Calculated properties

Q: What does LAK on r2SCAN geometries give for a Zn atom (neighbours O at 1.93, 2.02, 2.02 and 2.27 Å; H at 1.88 Å; nearest metal Zn at 2.96 Å; 1.88 Å from the defect) at an O vacancy with one H 2.3 Å away (charge 0; as H on metal; the missing O was bonded to 1 Ga and 2 Zn; the metals nearest to the vacant site are Ga at 1.6 Å, Zn at 2.0 Å, Zn at 2.7 Å, Ga at 3.0 Å and Ga at 3.7 Å) in low-density amorphous InGaZnO4 (5.53 g/cm³) (remark: not checked against measurements; a learned potential made the glass; the structure isn't a minimum in HSE06; it may ionize in a larger cell; the isotropic part lacks core polarization; this form is never the stable one in HSE06)?
A: The isotropic ⁶⁷Zn hyperfine coupling constant is 15.1 MHz, the smallest-magnitude principal value of the ⁶⁷Zn hyperfine tensor is 10.6 MHz, the intermediate-magnitude ⁶⁷Zn A-tensor principal component is 13.6 MHz and the ⁶⁷Zn hyperfine tensor eigenvalue of greatest magnitude is 21.1 MHz.